La₄Sc₂O₉ [Cm, No. 8] by r²SCAN+SOC (remark: doubtful: it includes the strain energy of another functional's geometry) → energy of mixing ΔE_mix (reference states: Sc₂O₃ and La₂O₃, both in space group C2/m) 66.25 meV atom⁻¹